First-principles data

* Cs2AgHg2Br8 (C2/m): r2SCAN+rVV10 theoretical band gap with SOC 0.00 eV
* FrBaSb (Pnma): r2SCAN+rVV10 zz component of the Fr electric-field-gradient tensor in its principal axis system 11.3 ×10²¹ V/m², francium electric field gradient (EFG) asymmetry parameter 0.80, zz component of the Ba electric-field-gradient tensor in its principal axis system 5.76 ×10²¹ V/m², barium electric field gradient (EFG) asymmetry parameter 0.34, size of the Ba NMR quadrupolar coupling CQ 32.9 MHz, highest NQR transition frequency for Ba 16.8 MHz
* Ca2MgAg2 (P4/mbm): r²SCAN average Ca Bader charge 1.35 e, average Mg Bader charge 0.69 e, average Ag Bader charge -1.69 e
* NaAcCl4 (I41/amd): r2SCAN+rVV10 m*_DOS (electrons) 1.6 m0, conduction-band effective DOS at room temperature 5e+19 cm⁻³, splitting between the lowest and second-lowest conduction bands 0.00 eV, hole mass 1.5 m0, effective hole mass for density of states calculations 1.5 m0, valence-band effective DOS at room temperature 4.5e+19 cm⁻³